51R-silicon carbide, +2% biaxial strain in (0001), no Poisson relaxation / PBEsol / average distance from each atom to its closest neighbor 1.899 Å / minimum distance from Si to its nearest neighbors 1.897 Å / largest Si–ligand distance in the first coordination shell 1.917 Å
In3Ga3P5As (space group P3m1), +4.5% shear strain between [1-100] and [0001] / PBE / average distance from each atom to its closest neighbor 2.459 Å / minimum distance from In to its nearest neighbors 2.526 Å / largest In–ligand distance in the first coordination shell 2.651 Å
BaZrO<sub>2</sub>I<sub>2</sub> (space group P4mm), with the lattice vectors of SrZrO<sub>2</sub>I<sub>2</sub> / PBE+D3(BJ) / average distance from each atom to its closest neighbor 2.605 Å / ⟨d⟩ from the Ba site to its 4 NNs 2.641 Å
ordered Hf<sub>0.5</sub>Zr<sub>0.5</sub>Zn<sub>3</sub> (space group I4mm), with the lattice vectors of HfZrAl<sub>6</sub> / PBEsol / average distance from each atom to its closest neighbor 2.759 Å / ⟨d⟩ from the Zn site to its 12 NNs 2.891 Å
Zr<sub>3</sub>Ge<sub>3</sub>N<sub>8</sub> (space group R3), with the lattice vectors of Zr<sub>3</sub>Si<sub>3</sub>N<sub>8</sub> / r²SCAN / average distance from each atom to its closest neighbor 1.885 Å / ⟨d⟩ from the Ge site to its 4 NNs 1.853 Å
Ba<sub>2</sub>BiTaO<sub>6</sub> (space group R-3), +1.6% biaxial strain in (0001), no Poisson relaxation / PBEsol / average distance from each atom to its closest neighbor 2.187 Å / minimum distance from Bi to its nearest neighbors 2.369 Å / largest Bi–ligand distance in the first coordination shell 2.369 Å
SbNbC<sub>2</sub>, free-standing 2D crystal, +2.4% in-plane uniaxial strain perpendicular to the shortest lattice vector / PBEsol / average distance from each atom to its closest neighbor 2.090 Å / distance between the outermost atomic planes 3.619 Å / minimum distance from Nb to its nearest neighbors 2.022 Å / largest Nb–ligand distance in the first coordination shell 2.101 Å / in-plane lateral strain -0.869 %
CsKCrF<sub>6</sub> (space group F-43m), with the lattice vectors of CsKMoF<sub>6</sub> / LDA / average distance from each atom to its closest neighbor 2.080 Å / ⟨d⟩ from the Cr site to its 6 NNs 1.816 Å
ZrSi<sub>5</sub>N<sub>8</sub> (space group Pm), with the lattice vectors of GeSi<sub>5</sub>N<sub>8</sub> / PBEsol / average distance from each atom to its closest neighbor 1.721 Å / ⟨d⟩ from the Zr site to its 4 NNs 1.947 Å
ZrPdSe<sub>4</sub> (space group P2/m), with the lattice vectors of ZrPdTe<sub>4</sub> / rev-vdW-DF2 / average distance from each atom to its closest neighbor 2.629 Å / ⟨d⟩ from the Se site to its 3 NNs 2.678 Å
MoFeIr<sub>2</sub>B<sub>2</sub> (space group Pmn2<sub>1</sub>), +2% biaxial strain in (010), no Poisson relaxation / PBEsol / average distance from each atom to its closest neighbor 2.274 Å / minimum distance from Ir to its nearest neighbors 2.166 Å / largest Ir–ligand distance in the first coordination shell 2.270 Å
NbGe<sub>2</sub>Sb (space group R3m), with the lattice vectors of VGe<sub>2</sub>Sb / r²SCAN / average distance from each atom to its closest neighbor 2.626 Å / ⟨d⟩ from the Nb site to its 7 NNs 2.749 Å